Simulation summary

PBEsol+DMFT run on L12 TaCo3 in Pm-3m, #221, under biaxial strain of +0.75% in the (001) plane finished: largest paramagnetic-state d-shell local moment at long times = 0.230 μ_B, largest unscreened (instantaneous) d-shell local moment = 1.445 μ_B, quasi-particle mass in units of the bare band mass = 1.492
PBEsol+DMFT run on BaTiMnSb2O in Pmmm, #47 finished: largest paramagnetic-state d-shell local moment at long times = 3.830 μ_B, largest unscreened (instantaneous) d-shell local moment = 3.947 μ_B
PBEsol+DMFT run on Ti2PSe2 in C2/m, #12 finished: largest paramagnetic-state d-shell local moment at long times = 0.084 μ_B, largest unscreened (instantaneous) d-shell local moment = 1.550 μ_B, quasi-particle mass in units of the bare band mass = 1.128
PBEsol+DMFT run on CsKPdCl4 in Pmmm, #47, under biaxial strain of -3% in the (001) plane finished: largest paramagnetic-state d-shell local moment at long times = 0.007 μ_B, largest unscreened (instantaneous) d-shell local moment = 0.806 μ_B
PBEsol+DMFT run on PtMn in P4/mmm, +1.5% biaxial strain in the (110) plane finished: largest paramagnetic-state d-shell local moment at long times = 3.956 μ_B, largest unscreened (instantaneous) d-shell local moment = 4.057 μ_B
PBEsol+DMFT run on infinite-layer SrCuO2 in P4/mmm, #123, +2.25% strain along [100], no Poisson relaxation finished: largest paramagnetic-state d-shell local moment at long times = 0.139 μ_B, largest unscreened (instantaneous) d-shell local moment = 0.735 μ_B, quasi-particle mass in units of the bare band mass = 1.490
PBEsol+DMFT run on HfTi2N2 in Immm, #71 finished: largest paramagnetic-state d-shell local moment at long times = 0.090 μ_B, largest unscreened (instantaneous) d-shell local moment = 1.506 μ_B, quasi-particle mass in units of the bare band mass = 1.143
PBEsol+DMFT run on NbCoSi in F-43m, #216 finished: largest paramagnetic-state d-shell local moment at long times = 0.000 μ_B, largest unscreened (instantaneous) d-shell local moment = 1.716 μ_B